First-principles data

At the DFT (LDA) level, a neutral Te interstitial in Co2PtTe4 (Fd-3m) (28-atom cell) shows a near-Fermi-level density of states (DOS, window half-width ≈ 0.4 eV) of 0.506 states/eV per atom. At the PET-OMAD-S (machine-learned potential) level, Mo2PtC (P-3m1) (remark: without LO-TO splitting) shows a top zone-centre optical mode of 700 1/cm. At the r2SCAN+rVV10 level, a neutral Ni vacancy (next to 9 Ni and 1 P) in LaNi8P2 (C2/m) (33-atom cell, from the pure elements) shows an E<sub>form</sub> of 1.5 eV. According to DFT (r2SCAN), the (11-20) surface of Ga3AlN2P2 (R3m) (3.5 Å film) has a calculated energy band gap of 2.8 eV. According to SevenNet-l3i5 (machine-learned potential), Ni10Al2SeS3 (Amm2) (remark: doubtful: it includes the strain energy of another functional's geometry) has a ΔH<sub>f</sub> of -0.4 eV atom⁻¹. At the mBEEF level, the (100) surface of HfAuN (I4/mmm) (7.7 Å film) shows a WF of 3.9 eV. At the DFT (r2SCAN) level, the (001) La<sub>2</sub>Se<sub>3</sub> surface (P2<sub>1</sub>/m) (8.4 Å slab) shows an E<sub>vac</sub> − E<sub>CBM</sub> of 2.7 eV. At the r2SCAN+SOC level, Ba2PdAg3Ga4 (P-4m2) shows a near-Fermi-level density of states (DOS, window half-width ≈ 0.4 eV) of 0.537 states/eV per atom. According to DFT (r2SCAN), Pt<sub>Pd</sub> in PdTl<sub>2</sub> (I4/mcm) (on 1 of 8 sublattice sites) has an energy of substitution of 0.2 eV. At the PET-OMAD-S (machine-learned potential) level, Hf<sub>5</sub>In<sub>2</sub>Nb (I4/mmm) shows an elastic constant C<sub>44</sub> of 62.49 GPa and a Poisson's ratio from the Hill-averaged bulk and shear moduli of 0.336. According to DFT (r2SCAN), a neutral Al-on-Mo antisite (site 1 of 2) in Mo5RuAl2 (P-4m2) (32-atom cell) has a near-Fermi-level density of states (DOS, window half-width ≈ 0.4 eV) of 0.508 states/eV per atom. According to DFT (r2SCAN), the (001) Cr<sub>2</sub>NiS<sub>4</sub> surface (C2/m) (5.1 Å slab) (remark: doubtful) has a near-Fermi-level density of states (DOS, window half-width ≈ 0.2 eV) of 0.502 states/eV per atom, a DOS spin polarization near E<sub>F</sub> of 88.65 % and a maximum spin magnetic moment on a single atom of 2.601 Bohr magnetons. At the hybrid DFT (HSE06) level, zinc substituting for boron in LiBaBO3 (P21/c, no. 14) (doped with 25% zinc) shows a calculated largest gap near E<sub>F</sub> of 3.706 eV, a calculated HOMO-LUMO energy gap ΔE<sub>HL</sub> of 1.713 eV, a net spin magnetisation per cell of 1 Bohr magnetons and a maximum spin magnetic moment on a single atom of 0.496 Bohr magnetons. According to BEEF-vdW, Ge substituting for Al (site 2 of 3) in Ti4MoAl3 (P4/mmm) (1 in 12) has a near-Fermi-level density of states (DOS, window half-width ≈ 0.4 eV) of 0.786 states/eV per atom. At the hybrid DFT (HSE06) level, the (100) GaI<sub>5</sub>Na<sub>4</sub> surface (C2/m) (19.7 Å slab) shows an average nearest-neighbor distance of 3.116 Å, a slab thickness d between the centres of the outermost atoms of 18.60 Å and a shortest interatomic distance d<sub>min</sub> of 2.928 Å. According to HSEsol, CrIr<sub>4</sub>MnTi<sub>6</sub> (Amm2) has a calculated energy band gap of 0.0 eV.